According to HSE06+D3, tetragonal zircon BiVO4 [No. 141] has a calculated bandgap energy of 3.7 eV.